1. dimerized Si(100)-(2×1) with one terminal Si-Cl bond per dimer atom, etch step (*Si)2(*SiCl)Si• + HF(g) → (*Si)2(*SiCl)SiF + H(g) (the dangling bond taking F from HF), 1.18 nm² slab model: r²SCAN+rVV10 change in supercell dipole along the outward surface normal, from the pre-reaction surface to the post-reaction surface free of gaseous products -0.08 e Å
2. (101)-oriented α-cristobalite SiO₂ with 4.9 single surface silanol groups per square nanometer, etch step (*O)3Sn(OH) + HF(g) + H2O(g) → (*O)3SnF + H2O(g) + H2O(g) (HF replacing OH, with H2O as the proton's relay; Sn in place of the reacting Si atom), 1.63 nm² slab model: r²SCAN+rVV10 (remark: the saddle covers only a later part of the step) Δμ_⊥ per cell (initial surface → TS, outward positive) -0.06 e Å
3. H/Si₀.₅Ge₀.₅(100)-(2×1) at a coverage of one H on each dimer atom, etch step (*Ge)(*GeH)(*Si)SiH + HF(g) → (*GeH)(*Si)SiHF + *GeH (HF breaking the Si-Ge back bond), Si site with initial bond lengths Si–H 1.49 Å, Si–Si 2.36 Å, Si–Ge 2.40 and 2.45 Å, cleavage of the 2.40 Å bond, 1.22 nm² surface cell: r²SCAN+rVV10 (remark: one random arrangement of the alloy) Δμ_⊥ per cell (initial surface → TS, outward positive) -0.07 e Å, Hirshfeld charge of the reacting Ge in the TS -0.03 e, Hirshfeld charge of the reacting Si in the TS 0.16 e, Hirshfeld charge of the reacting F in the TS -0.11 e, Hirshfeld charge of the reacting H in the TS 0.06 e, change in the slab's outward dipole per simulation cell from the unreacted surface to the products before desorption -0.12 e Å
4. (2×1)-reconstructed Ge(100) surface with one OH/H pair on every dimer and all OH on the same side of the row, etch step (*Ge)2(*GeH)Ge(OH) + HCl(g) → (*Ge)2(*GeH)GeCl + H2O(g) (HCl replacing OH), at the Ge that starts bonded to O at 1.80, Ge at 2.44, Ge at 2.45 and Ge at 2.52 Å, whose 1.80 Å bond breaks, 1.28 nm² cell: r²SCAN+rVV10 change in supercell dipole along the outward surface normal, from the pre-reaction surface to the post-reaction surface free of gaseous products -0.21 e Å
5. F/NH-terminated a-Si₃N₄ (4.3 F/nm², 4.3 NH/nm²), etch step (*N)2SiF2 + HF(g) → (*N)SiF3 + *NH (HF breaking the Si-N back bond; once the site has reacted with 1 HF), cleavage of the 1.72 Å bond of the Si initially coordinated by F at 1.58 and 1.58 Å and N at 1.72 and 1.74 Å, cell area 1.16 nm²: r²SCAN+rVV10 (remark: its edge-sharing tetrahedra may be unusually reactive; one patch of a glass that a learned potential made; one site of one small amorphous model; the surface is metastable, as it has a lower form) change in the slab's outward dipole per simulation cell from the unreacted surface to the products before desorption 0.13 e Å